Calculated properties

L11 NiCu, +3% uniaxial strain along [0001] by DFT-PBEsol => magnetic moment 0.07 μB/atom